Calculated properties

According to r2SCAN, cubic In$_2$O$_3$ (space group Ia-3) in which B replaces 3.12% of the In atoms (9.5×10²⁰ cm⁻³) (periodic array of neutral dopants, site beside 6 O, at the undoped r2SCAN lattice, lowest competing form, moved to the site beside 6 O, site symmetry 3) (remark: not checked against measurements) has an energy difference from the preferred form (site symmetry 1) of 0.24 eV, an interatomic distance from B averaged over its first nearest neighbors (1NN) of 2.213 Å, a d$_{min}$(B–NN) of 1.410 Å, a maximum B–ligand bond length of 3.017 Å and a distance of B from the ideal lattice position of 1.04 Å.